First-principles data

crystal & symmetry & system & method & remark & result \\
\hline
ZrCl4 adsorbed on Si0.5Ge0.5(100)-(2×1), with one Cl on each dimer atom & - & coverage 0.82 per nm², intact & HSE06-D3//r²SCAN+rVV10 & not checked against measurements; one random arrangement of the alloy & E$_{ads}$ (negative for stable adsorption) -0.47 eV \\
cleavage of the Si–O bond by aqueous F⁻ in the Si(OH)$_{2}$F-OSiH$_{3}$ cluster model of SiO$_{2}$ & - & extra explicit waters: 3, etchant: 1 M, mechanism: associative & ωB97M-V/SMD//B3LYP-D4 & this method missed its lab check & gas-phase electronic contribution to the activation free energy at 25 °C 36.2 kJ mol⁻¹; solvation part of ΔG$_{act}$ (continuum model, T = 25 °C) 28.5 kJ mol⁻¹; ΔZPE‡ at 25 °C -4.3 kJ mol⁻¹; thermal enthalpy contribution to the Gibbs free energy of activation at 25 °C -3.5 kJ mol⁻¹; -TΔS term in the Gibbs free energy barrier at 25 °C 5.1 kJ mol⁻¹ \\
gaseous InClI2 & - & name: chlorodiiodoindium & PBE0-D3(BJ)//ωB97X-D3(BJ) & not checked against measurements; probably a little low, as the bonds to iodine come out too short & vertical electron affinity EA_v 1.26 eV; vertical detachment energy of the anion 3.17 eV \\
reaction MoCp(CO)2(NO)* → Mo(cyclo[CCHCHCHCH])(CO)2(NO)* + H* on Mo(110) precovered with 11.4 H per nm² & - & surface cell area 1.75 nm² & rev-vdW-DF2 & this method missed its lab check on clean surfaces' barriers; an adsorbed state may be short-lived; the barrier may be too high, as the path starts above the reactants' lowest state & forward activation barrier from the adsorbed reactant 1.86 eV \\
gaseous Ru(CO)3(NCMe) & - & name: (acetonitrile)tricarbonylruthenium & ωB97X-D3(BJ) & - & zero-point vibrational energy 1.972 eV \\
fcc copper (111) junction containing 7.5 silicon atoms per square nanometre at the interface & - & bottom to top, close-packed rows parallel, leads twinned & r²SCAN & this method missed its lab check; an idealized interface; the parted faces rebuild; a lower structure may exist & interface-stack work of separation, weakest plane 2.47 J/m² \\
gaseous MoCl3I & - & name: trichloroiodomolybdenum & ωB97M-V without VV10//ωB97X-D3(BJ) & not checked against measurements & isotropic static electronic polarizability 18.6 Å3 \\
InGaZnO4 & P2/m & Se on O's site, with its cations ordered, on the O site with 2 Ga + 2 Zn neighbours at a mean 2.03 Å, net spin 1 μB at charge +1 and 0 μB at charge 0, in a metastable form at charge 0 & r²SCAN + one-dimensional multiphonon theory with HSE06 coupling & one charge is never the lowest (negative U); other routes probably dominate; depends on where the coupling is taken; such values missed their lab check badly, and real capture can be far faster & direct nonradiative multiphonon electron capture cross section at T = 300 K, initial charge state +1 8.1e-17 cm² \\
beta-N$_{4}$Si$_{3}$ & - & As dopant on a N site, charge -1, spin 1/2, on the N site with 3 Si at a mean 1.74 Å, about C1 symmetry, nucleus: Si with 4 N at 1.73 to 1.76 Å, 3.17 Å from the atom with the most spin & HSE & this charge is never the stable one; the isotropic part lacks core polarization & ²⁹Si principal hyperfine coupling constant (smallest in magnitude) -78.0 MHz; ²⁹Si A-tensor principal component of second-largest magnitude -78.3 MHz; silicon-29 hyperfine interaction along the principal axis of strongest coupling -89.1 MHz \\
aqueous equilibrium [Ti(OH)4(H2O)2] + H3P2O7⁻ + H⁺ ⇌ [TiO(H2P2O7)(H2O)3] + 2 H2O & - & ligand, in any protonation state: pyrophosphate & PBE0-D3(BJ)/SMD//B3LYP-D4 with no outer waters and a literature proton hydration energy & not checked against measurements, and ωB97M-V/SMD's mean absolute error on binding constants is 8.1 log units & decadic logarithm of K$_{eq}$ at 25 °C 18.1 \\
SiClF$_{3}$ adsorbed on RhSi(011) (MnP type, b < a < c setting) with Si termination & - & - & r²SCAN+rVV10//rev-vdW-DF2 & the same calculation in rev-vdW-DF2 missed its lab check & adsorption energy (negative values indicate binding) -0.37 eV; formation energy relative to HF(g), SiH$_{4}$(g), HCl(g) and H$_{2}$(g) -5.35 eV \\
IrO(chd)* → IrO* + chd* on the Ir(211) surface & - & chd: 1,3-cyclohexadiene & rev-vdW-DF2 & this method missed its lab check; DFT didn't follow the whole path & forward activation barrier from the adsorbed reactant 0.08 eV \\
wurtzite Al$_{0.75}$Sc$_{0.25}$N doped with O (12.5% of anion sites), charge-compensated by cation vacancies (4.17% of cation sites) & - & no applied stress, one SQS realization with cell contents Al$_{34}$Sc$_{12}$N$_{42}$O$_{6}$, uniformly poled (one domain) & HSE & not checked against measurements & elastic constant C$_{11}$ 308 GPa; elastic constant C$_{12}$ 140 GPa; elastic constant C$_{13}$ 117 GPa; elastic constant C$_{33}$ 236 GPa; elastic constant C$_{44}$ 101 GPa \\
HF adsorbed on fluorinated rutile TiO2(110), with 5.2 terminal F and 5.2 bridging F per nm² & - & coverage 0.87 per nm², intact & HSE06-D3//r²SCAN+rVV10 & not checked against measurements; depends on the slab's thickness; the surface is metastable, as it has a lower form & E$_{ads}$ (negative for stable adsorption) -0.24 eV \\
reaction Ru(C2H5)Cp(CO)2* + O* → Ru(CH3CH)Cp(CO)2* + OH* on Ru(10-11) & - & - & harmonic transition-state theory on RPBE//rev-vdW-DF2 & - & log10 of the forward rate coefficient in s⁻¹ per surface site at 200 °C, for unit coverages of the reactants -2.9; log10 of the forward rate coefficient in s⁻¹ per surface site at 300 °C, for unit coverages of the reactants -0.2; log10 of the forward rate coefficient in s⁻¹ per surface site at 400 °C, for unit coverages of the reactants 1.8; log10 k$_{b}$ (s⁻¹ per site, unit coverages) at 300 °C -7.0 \\
gas-phase ion-pair formation e⁻ + Si(OEt) → Si⁻ + OEt⁺ (rearranged) + e⁻ & - & - & PBE0-D3(BJ)//ωB97X-D3(BJ) & not checked against measurements & thermochemical threshold E$_{th}$(0 K) 9.33 eV \\
Sr atom inserted into amorphous InGaZnO$_{4}$ & - & q = +2, E$_{F}$ = E$_{g}$/2 above the VBM, average of the lowest-energy sites of all cells & PBEsol on r²SCAN geometries & not checked against measurements; a learned potential made the glass & heat of solution relative to bulk Sr -5.82 eV; solution energy with a gas-phase Sr atom as reference -7.63 eV \\
bixbyite In$_{2}$O$_{3}$ & Ia-3 & Re dopant on an In site, energetically preferred configuration in each charge state & HSE & not checked against measurements & trace of the relaxation volume tensor for q = +1, E$_{F}$ at the VBM -4.1 Å3; relaxation volume of the defect with charge +1, electron chemical potential at the CBM 1.8 Å3 \\
oxidation of the Ge–Si bond in the SiGe cluster model Ge(SiH$_{3}$)$_{3}$-SiH$_{3}$ by HO$_{2}$⁻ in water & - & 3 more waters included explicitly, 1 mol dm⁻³ etchant, oxidation proceeds stepwise & ωB97M-V/SMD//B3LYP-D4 & this method missed its lab check; the vibrations don't confirm a saddle; a lower path may exist; ωB97M-V's barriers for Ge and SiGe are far above those from measured etch rates & Gibbs free energy barrier at 25 °C (largest rise from the reactants or any preceding minimum) 33.8 kJ mol⁻¹; base-10 logarithm of the per-bond Eyring rate in s⁻¹ at 25 °C and an etchant concentration of 1 mol L⁻¹ 6.9; log10 of the dilute-limit bimolecular TST rate constant per bond in M⁻¹ s⁻¹ at 25 °C 6.9 \\
loss of one H atom from adsorbed CH$_{3}$NHCHCH$_{2}$ to the Rh(111) surface, leaving CH$_{3}$NHCCH$_{2}$* and H* & - & - & harmonic transition-state theory on r²SCAN+rVV10//rev-vdW-DF2 & the same calculation in rev-vdW-DF2 missed its lab check on barriers; the slab's lower magnetic state isn't used & base-10 logarithm of the forward reaction rate constant in s⁻¹ at 200 °C 8.4; base-10 logarithm of the forward reaction rate constant in s⁻¹ at 300 °C 9.2; base-10 logarithm of the forward reaction rate constant in s⁻¹ at 400 °C 9.8; log10 k$_{b}$ (s⁻¹ per site, unit coverages) at 300 °C 7.4; log10 γ at 300 °C, γ = reaction probability per gas-surface collision 0.0 \\
CH$_{3}$N(CH$_{3}$)CH$_{2}$CH$_{2}$NCH$_{3}$* → CH$_{3}$NCH$_{2}$CHN(CH$_{3}$)CH$_{3}$* + H* on Ni/Si-terminated NiSi(111) & - & - & rev-vdW-DF2 & this method missed its lab check & forward activation barrier from the adsorbed reactant 1.26 eV \\
the reaction Al(N(CH3)2)Cl2* → Al(N(CH3)2)Cl* + Cl* on Al-terminated Al3Ti(110) & - & - & optB88-vdW//rev-vdW-DF2 & this method puts whole depositions too far uphill & ΔE$_{rxn}$ (species adsorbed separately) 0.25 eV \\
OZn & P6$_{3}$mc & substitutional Ag solute on the Zn site at the (0001) growth fault (I1), charge state -1 & r²SCAN & - & net atomic charge of Ag from Bader analysis, site nearest the fault plane 0.55 e; d$_{NN}$(Ag), site closest to fault plane 2.28 angstrom; QTAIM charge of Ag at a site remote from the fault 0.55 e; distance between Ag and its closest neighboring atom, far from the fault 2.282 angstrom \\
Al$_{3}$Sc(111) slab with one Ge atom substituted at the Sc site 0.2 Å below its Al/Sc-terminated surface & - & - & RPBE on rescaled rev-vdW-DF2 geometries & the same calculation in rev-vdW-DF2 missed its lab check on pure metals & substitution energy E$_{sub}$ (Ge on the Sc site, elemental solid reference states) 1.89 eV; segregation energy relative to the equivalent site 4.9 Å below the surface (negative if this site is favored) -0.94 eV \\
molecule of N$_{2}$ occupying an interstice in an amorphous oxide of Ga and Zn in the atomic ratio 2:1 & - & adjacent to a void, where the 0 charge state is an intact N$_{2}$ molecule with one N coordinated to no cation and the other to Zn at 2.50 Å, E$_{F}$ at the conduction band edge, with respect to gaseous N$_{2}$ & HISS & a learned potential made the glass; not checked against measurements; without dispersion; one site in one model & charged-state formation energy (q = 0) 1.02 eV \\
C_N substitutional defect in freestanding single-layer β-ZrNCl & - & - & r²SCAN+rVV10 & a further charge may be stable & q at E$_{F}$ = E$_{VBM}$ + E$_{g}$/2 -1 e \\
gas-phase reaction Co(MeCp)(chd) + NH3 → Co(NH2)(chd) + MeCpH & - & chd: 1,3-cyclohexadiene & CCSD(T)//PBE0-D3(BJ) & not checked against measurements; a ground state's spin is unsure; a large T1 diagnostic & reaction enthalpy at 298 K 246.5 kJ mol⁻¹ \\
bare Al(111) slab & - & B atom (bonded to 3 Cl, and to Al of the surface) of intact adsorbed BCl3, 0.91 nm⁻² coverage & r²SCAN ΔSCF on r²SCAN+rVV10 geometries & its lab check passed, but had no case like this & B 1s core-electron binding energy (CEBE) from E$_{F}$ on a scale anchored to one measured line 191.04 eV \\
wz-GaN with Zr and compensating vacancies on 18.8% and 6.25% of the cation lattice sites, respectively & - & zero stress, single Ga$_{36}$Zr$_{9}$N$_{48}$ SQS, homogeneous polarization switching via the nonpolar h-BN-like phase & GGA-PBEsol & not checked against measurements; includes an atom's hop to another site & barrier height for polarization switching 278.4 meV per formula unit; energy of the switched state relative to the initial state, with the dopant sites unchanged 5.2 meV per formula unit; half of the polarisation reversal 2P_s along the c-axis 122.5 μC/cm2 \\
HF$_{2}$⁻-mediated Ge–O bond scission in the GeO$_{2}$ model cluster GeCl$_{2}$(OH)-OGeH$_{3}$ in water & - & associative pathway, second alternative to the lowest one located, 3 additional explicit waters, etchant concentration 1 mol/L & ωB97M-V/SMD//B3LYP-D4 & this method missed its lab check & Gibbs free energy barrier at 25 °C (largest rise from the reactants or any preceding minimum) 32.9 kJ mol⁻¹ \\
organosilicate glass (SiCOH) with two methyl groups to three Si (modelled as Si27C18O45H54) & - & reaction Si-CH3 + HCl → Si-Cl + CH4 of one molecule with one Si-CH3 bond, at one 1.85 Å bond picked as typical, with the attacked Si bonded to 3 O and 1 C, and the leaving C to 3 H and 1 Si at angles of 108°, 112° and 113° to the bond & PBE0-D3(BJ) on r²SCAN+rVV10 geometries & the glass is a bond-switching model & calculated band gap E$_{g}$ at Γ of the pristine host (no molecule present) 7.91 eV; calculated Γ-point band gap of the supercell in the pre-reaction complex 7.94 eV; calculated HOMO–LUMO gap of the transition-state cell at Γ 5.68 eV; calculated zone-centre energy gap of the cell at the product geometry 7.91 eV \\
4H-CSi & P6$_{3}$mc & interstitial Ag, μ$_{tot}$(q = 0) = 1 μB, μ$_{tot}$(q = -1) = 0 μB, q = 0 in a metastable atomic configuration & r²SCAN & one charge is never the lowest (negative U); such barriers missed their lab check, and real ones can be far lower & classical barrier for electron capture at charge state 0 (configuration-coordinate diagram) 0.19 eV; Marcus barrier for conduction-band electron capture by the 0 charge state 0.14 eV; hole capture barrier from Marcus theory (initial charge state -1) 1.06 eV \\